* Ca2LaNbO6 (C2/m): DFT-PBEsol effective mass of electrons 0.88 m0